FeGeTe₄Tl₂ [#121] was studied in DFT (PBE), where its net magnetic moment μ equals 0.50 μB/atom.